Computed values

r2SCAN meta-GGA predicts that HfZr3Co4Zn4 (Cm) has a mean distance from Zr to its 15 nearest neighbours of 2.971 Å and a mean distance from Hf to its 15 nearest neighbours of 2.966 Å.